Computed values

Task: estimate the DFT-r2SCAN result for substitutional rhenium on the tungsten site in beta-WB (space group Cmcm) (sublattice concentration 1/14).
Answer: density of states N(E) averaged over approximately E_F ± 0.4 eV 0.363 states/eV per atom

Q: What does optB86b-vdW give for Rh3CuAl4 (space group Pmmm)?
A: The density of states N(E) averaged over approximately E_F ± 0.4 eV is 0.363 states/eV per atom.

Q: What does DFT-PBEsol give for Ba₈Ir₄Al₃Ga (space group R3m)?
A: The density of states N(E) averaged over approximately E_F ± 0.4 eV is 0.926 states/eV per atom, the shear modulus (VRH average) is 3.64 GPa, the E_Hill is 10.23 GPa, the C11 is 41.09 GPa, the C12 is 34.45 GPa and the C13 is 6.49 GPa.

Q: What does BEEF-vdW give for a neutral Ga vacancy (5-fold site) in Y2AuCu4Ga3 (space group P-4m2) (30-atom cell)?
A: The density of states N(E) averaged over approximately E_F ± 0.4 eV is 0.550 states/eV per atom.

Q: What does mBEEF give for Fe substituting for Ti (12-fold site) in Ti3B4 (space group Immm) (16.7% Fe)?
A: The density of states N(E) averaged over approximately E_F ± 0.4 eV is 0.399 states/eV per atom, the spin polarization ratio near the Fermi energy is 3.53 %, the net spin magnetisation per cell is 2.849 μ_B and the largest local magnetic moment (spin contribution) is 2.718 μ_B.

Task: estimate the HISS result for substitutional phosphorus on the tin site (site 5 of 5) in Sn₅Ge₃Si₄ (space group Pm) (sublattice concentration 1/10).
Answer: density of states N(E) averaged over approximately E_F ± 0.4 eV 0.143 states/eV per atom

Task: estimate the DFT-r2SCAN result for a neutral nickel vacancy in Ca₃Ni₄Sn₄ (space group I4̄3m) (33-site supercell).
Answer: density of states N(E) averaged over approximately E_F ± 0.4 eV 0.585 states/eV per atom

Task: estimate the DFT-PBEsol result for substitutional nitrogen on the sulfur site (site 2 of 3) in enargite Cu₃AsS₄ (sublattice concentration 1/16).
Answer: density of states N(E) averaged over approximately E_F ± 0.4 eV 0.311 states/eV per atom